Computed values

| crystal | space group | system | method | result |
|---|---|---|---|---|
| cubic molybdenum | Im-3m, no. 229 | germanium as a solute on the (110) face, unreconstructed vicinal (5 4 -1) surface, steps along [1-11], terrace width 11.5 Å, one Ge per 8.1 Å of step length, Ge adatom attached to the step | DFT (PBEsol) | height above the unrelaxed step edge -0.21 Å; offset from the unrelaxed step edge towards the lower terrace 2.42 Å; shortest Ge-Mo distance 2.59 Å |
| cubic aluminium | Fm-3m, no. 225 | indium as a solute on the (111) face, unreconstructed stepped (332) surface, 13.1 Å wide terraces, close-packed B steps with triangular microfacets, decorated with one In adatom every 8.5 Å along the edge | DFT (PBEsol) | height above the unrelaxed step edge 0.20 Å; offset from the unrelaxed step edge towards the lower terrace 2.36 Å; shortest In-Al distance 2.91 Å |